Simulation summary

InGaZnO4 (R3m) with Mn on 11.1% of the In sites (1.4×10²¹ cm⁻³), crystal with Ga and Zn in separate layers, periodic array of neutral dopants, at the undoped r2SCAN lattice, no spin-orbit coupling; r²SCAN (remark: not checked against measurements); mean energy of the majority-spin Mn d level in the conduction band (above the valence band edge): 2.13 eV; bottom of the majority-spin Mn d level in the conduction band (above the valence band edge): 2.11 eV; top of the majority-spin Mn d level in the conduction band (above the valence band edge): 2.18 eV; filling of the majority-spin Mn d level in the conduction band: 0.0 %; share on Mn of the majority-spin Mn d level in the conduction band: 61 %